Simulation summary

Hf$_{2}$Zr$_{4}$SiBr$_{12}$ [P-1], (10-3)-oriented surface
functional: r²SCAN+rVV10
remark: perhaps lowered by a distortion
surface energy γ: 0.27 J m⁻²